{"formula": "AgGaGeSe4", "sg": "I-4", "case": "on the lattice of AgGaSiSe4", "xc": "PBEsol", "remark": "doubtful", "ε(0)": 12.6}